[HSE12s] KHI2 (I4/mcm): calculated band gap = 4.7 eV
[vdW-DF] ZnIrSr2(11-20) surface (R3m), 10.8 Å film: work function = 2.0 eV
[GGA-PBEsol] Zn3AuCa (I4mm): formation energy = -0.4 eV/atom
[AM05] SnSrBaGeN4 (I-4): mean electron effective mass = 0.28 m_e
[r²SCAN] In2ZnIr (P6_3/mmc): density of states within about 0.2 eV of the Fermi level = 0.214 states/eV per atom
[r²SCAN] Hg2ZnO3 (Cmc21), (100) surface, 5.3 Å film: surface energy = 0.6 J/m2
[rMS-RPBEl] AlLa6Sb2(10-10) surface (P-62m), 7.3 Å film: work function = 2.4 eV
[DFT-LDA] Pb7S3Se4 (C2/m): calculated widest gap near the Fermi level = 0.253 eV, calculated gap between filled and empty levels = 0.253 eV
[GGA-PBEsol] Sn5BaTe6 (C2/m): lowest optical phonon at the zone centre (negative if imaginary) = 22.44 cm⁻¹
[HSEsol] Ga2In2AsSb3 (P3m1), Se incorporated on the As sublattice, 1 in 4 (remark: doubtful): net spin moment of the cell = 0.000 μB, largest spin moment on one atom = 0.036 μB
[r²SCAN] Mn4InCo7Si4 (Amm2), middle pair (remark: doubtful): interaction energy of the pair (negative for attraction) = -0.367 eV
[GGA-PBEsol] eta-Fe5Si3, Li incorporated on the Fe sublattice (8-fold site), 10% Li: lattice constant a = 6.612 Å, lattice constant c = 4.579 Å, mean distance from the doped site to its 8 nearest neighbours = 2.338 Å, change in volume per atom = -0.884 %
[PET-OMat-S (machine-learned potential)] La4Te3S(11-20) surface (R-3m), 8.7 Å film: surface energy = 0.7 J/m2
[DFT-LDA] VSiTe (P4/nmm), sheet, 2 layers: density of states within about 0.2 eV of the Fermi level = 0.663 states/eV per atom
[HSE] SnNiTe4 (P2/m), neutral missing Te atom (next to 2 Ni), 24-atom cell: density of states within about 0.4 eV of the Fermi level = 0.389 states/eV per atom
[optB88-vdW] Ag3PdLa4 (Pmm2): density of states within about 0.4 eV of the Fermi level = 0.990 states/eV per atom